First-principles data

We ran HSE06 on HgHfSe2 (space group No. 156) (remark: doubtful: it includes the strain energy of another functional's geometry) and found that its E_form is -1.14 eV atom⁻¹.
We ran LAK on TaScO4 (space group No. 141) (remark: doubtful: it includes the strain energy of another functional's geometry) and found that its E_form is -3.38 eV atom⁻¹.
When Al2In2As3Sb (space group No. 160) is calculated with HSE06, the E_form is -0.38 eV atom⁻¹.
We ran PBEsol on ZnZr3 (space group Pmmn) and found that its E_form is -0.10 eV atom⁻¹.
We ran MS2 on TaW2TiSi4 (space group No. 25) (remark: doubtful: it includes the strain energy of another functional's geometry) and found that its E_form is -0.11 eV atom⁻¹.
We ran optB86b-vdW on In3NAsSb (space group No. 156) (remark: doubtful: it includes the strain energy of another functional's geometry) and found that its E_form is 0.17 eV atom⁻¹.
When InTi7 (space group No. 225) is calculated with MS-B86bl, the E_form is -0.03 eV atom⁻¹.
When ZrZn2Ge (space group I4/mmm) is calculated with HSE06 (remark: doubtful: it includes the strain energy of another functional's geometry), the E_form is -0.34 eV atom⁻¹.